crystal; space group; system; method; remark; nearest-neighbour Ar–S distance, charge state +2 [Å]
stibnite Sb2S3; Pnma; interstitial Ar; HSE06; "the guest may have taken a host atom's site; this charge state isn't settled"; 3.12